clean Mo(110) surface, C atom (bonded to H and 2 C, and to 2 Mo of the surface; one of 4 alike) of intact adsorbed Ru(EtCp)2, θ = 0.89 nm⁻² by r2SCAN+rVV10 (remark: partly dissociated, with a bond stretched by over 18%) => bond length C-H 1.13 Å, shortest bond length C-C 1.49 Å, longest bond length C-C 1.52 Å, shortest bond length C-Mo (to the surface) 2.24 Å, longest bond length C-Mo (to the surface) 2.38 Å, height above the adsorbate-free surface's top heavy atom 1.9 Å
β-Si3N4(0001) with 6.0 NH2 and 6.0 NH per nm², C atom (bonded to 3 H and B; one of 3 alike) of intact adsorbed BMe3, coverage 0.67 per nm² by r2SCAN+rVV10 => bond length C-H 1.10 Å, bond length C-B 1.61 Å, height above the adsorbate-free surface's top heavy atom 2.0 Å
amorphous SiO2 surface with OH at an areal density of 4.1 nm⁻², C atom (in C3H7AlO; bonded to H, O and 2 C) of the adsorbed product of the step O-H* + O-AlMe(OiPr)* → (O)2Al(OiPr)* + CH4 (earlier: AlMe2(OiPr) monomer binds at O-H and loses Me as CH4), θ = 0.69 nm⁻² by r2SCAN+rVV10 (remark: one small patch, and a learned potential made the glass; the surface is metastable, as it has a lower form; the product may have lower forms) => bond length C-H 1.10 Å, bond length C-O 1.43 Å, bond length C-C 1.52 Å, height above the adsorbate-free surface's top heavy atom 2.6 Å
Ru(0001)-(2×2) with 0.25 ML of O in hcp sites, C atom (bonded to 3 H and C; one of 4 alike) of intact adsorbed SiH3(NiPr2), θ = 0.99 nm⁻² by r2SCAN+rVV10 (remark: at best metastable, as a reacted form is lower) => bond length C-H 1.09 Å, bond length C-C 1.53 Å, height above the adsorbate-free surface's top heavy atom 2.7 Å
pristine monoclinic HfO2(-111), C atom (bonded to H and 2 O, and to O of the surface) of intact adsorbed HCOOH, θ = 0.76 nm⁻² by r2SCAN+rVV10 (remark: at best metastable, as a reacted form is lower) => bond length C-H 1.10 Å, shortest bond length C-O 1.32 Å, longest bond length C-O 1.53 Å, bond length C-O (to the surface) 1.39 Å, height above the adsorbate-free surface's top heavy atom 1.0 Å
bare Si(100), with buckled dimers (p(2×2)), C atom (in C6H16NSi; bonded to H, 2 C and N; one of 2 alike) of reacted SiH3(NiPr2) (split into C6H16NSi (on Si) and H (on Si)), coverage 0.85 per nm² by r2SCAN+rVV10 (remark: other products may be lower) => bond length C-H 1.09 Å, shortest bond length C-C 1.52 Å, longest bond length C-C 1.53 Å, bond length C-N 1.53 Å, height above the adsorbate-free surface's top heavy atom 1.9 Å
hydroxylated α-Al2O3(0001) slab carrying 15.3 bridging OH groups per square nanometer of surface, C atom (bonded to H, 2 C and Mg; one of 5 alike) of intact adsorbed MgCp2, θ = 0.73 nm⁻² by r2SCAN+rVV10 (remark: partly dissociated, with a bond stretched by over 18%) => bond length C-H 1.08 Å, bond length C-C 1.41 Å, bond length C-Mg 2.44 Å, height above the adsorbate-free surface's top heavy atom 3.6 Å
bare Ir(111), C atom (bonded to H and 2 C, and to Ir of the surface) of intact adsorbed acetylacetone (enol), coverage 0.98 per nm² by r2SCAN+rVV10 => bond length C-H 1.09 Å, shortest bond length C-C 1.44 Å, longest bond length C-C 1.49 Å, bond length C-Ir (to the surface) 2.17 Å, height above the adsorbate-free surface's top heavy atom 2.2 Å
pristine surface of amorphous InGaZnO4, C atom (bonded to 2 H, C and S) of intact adsorbed EtSH, θ = 0.86 nm⁻² by r2SCAN+rVV10 (remark: one small patch, and a learned potential made the glass; at best metastable, as a reacted form is lower) => bond length C-H 1.09 Å, bond length C-C 1.51 Å, bond length C-S 1.84 Å, height above the adsorbate-free surface's top heavy atom 0.7 Å
gaseous triisopropoxyborane (B(OiPr)3), C atom (bonded to 3 H and C; one of 6 alike), free gas-phase molecule by r2SCAN+rVV10 => bond length C-H 1.09 Å, bond length C-C 1.52 Å
bare RuAl(110), C atom (in C8H12Pt; bonded to 3 H and Pt) of reacted Pt(MeCp)Me3 (split into C8H12Pt (on Al and Ru), CH3 (on Al and Ru) and H (on Ru)), coverage 1.00 per nm² by r2SCAN+rVV10 (remark: other products may be lower) => bond length C-H 1.09 Å, bond length C-Pt 2.10 Å, height above the adsorbate-free surface's top heavy atom 3.8 Å